DFT results

Calculations on sodium dysprosium selenide (NaDySe2) in R-3m with r2SCAN+rVV10 yield a bulk modulus B of 45 GPa. Calculations on scandium chromium indium carbide (Sc2CrInC) in P4/mmm with r²SCAN yield a bulk modulus B of 107 GPa. With r²SCAN, we obtain for CdBeO2 in Pna21 a bulk modulus B of 155 GPa. Calculations on Ti4Mo2Al3 intermetallic in C2/m with r²SCAN yield a bulk modulus B of 141 GPa. With r2SCAN+U, we obtain for barium chromium tantalum oxide (Ba2CrTaO6) in Fm-3m a bulk modulus B of 173 GPa. With r²SCAN, we obtain for Sc6GeAs3S2 in C2/m a bulk modulus B of 92 GPa. Calculations on La2Fe2Ge2N in C2/m with r²SCAN yield a bulk modulus B of 84 GPa. With r²SCAN, we obtain for Sc4TiCo5 intermetallic in P4/mmm a bulk modulus B of 111 GPa.